1. gas-phase dissociative electron attachment e⁻ + BH2(NEtMe) → BH2 + NEtMe⁻: PBE0-D3(BJ)//ωB97X-D3(BJ) (remark: not checked against measurements) thermochemical threshold energy at 0 K 4.98 eV
2. the gas-phase dissociative ionization e⁻ + Y(OH)2 → Y(OH) + OH⁺ + 2 e⁻: B2GP-PLYP-D3(BJ)//ωB97X-D3(BJ) (remark: not checked against measurements) thermochemical threshold energy at 0 K 17.88 eV
3. gas-phase dissociative electron attachment e⁻ + Zr(iPr)(OMe)3 → Zr(iPr)(OMe)2⁻ + OCH3: B2GP-PLYP-D3(BJ)//ωB97X-D3(BJ) (remark: not checked against measurements) thermochemical threshold energy at 0 K 4.83 eV
4. CFI2⁻ + I dissociation channel of electron attachment to an isolated CFI3 molecule: r²SCAN-D4//ωB97X-D3(BJ) (remark: not checked against measurements) thermochemical threshold energy at 0 K -0.85 eV
5. gas-phase dissociative electron attachment e⁻ + AsH(NMe2) → AsH + NMe2⁻: ωB97M-V//ωB97X-D3(BJ) (remark: not checked against measurements) thermochemical threshold energy at 0 K 1.88 eV
6. reaction RhFCl2(g) + e⁻ → RhCl2⁺(g) + F(g) + 2e⁻: CCSD(T)//ωB97X-D3(BJ) (remark: not checked against measurements; a ground state's spin is unsure) thermochemical threshold energy at 0 K 13.02 eV
7. dissociation of an isolated BiH3 molecule into BiH2 and H⁻ upon capture of a free electron: B2GP-PLYP-D3(BJ)//ωB97X-D3(BJ) (remark: not checked against measurements) thermochemical threshold energy at 0 K 1.87 eV
8. gas-phase electron-impact dissociative ionization WFCl + e⁻ → F⁺ + WCl + 2e⁻: ωB97M-V//ωB97X-D3(BJ) (remark: not checked against measurements; includes a large, rough spin-orbit shift; a ground state's spin is unsure) thermochemical threshold energy at 0 K 23.67 eV